Calculated properties

Formula, Space group, System, Theory, Remark, Result
CdLa3O, "Pm-3m, No. 221", +2% uniaxial strain along [110], r2SCAN, doubtful, average DOS within approximately ±0.2 eV of the Fermi level 0.633 states/eV per atom
Pb2Fe2OS2F2, "I4/mmm, No. 139", at 4 GPa, PBEsol, -, average DOS within approximately ±0.2 eV of the Fermi level 0.560 states/eV per atom; largest local magnetic moment (spin contribution) 2.713 Bohr magnetons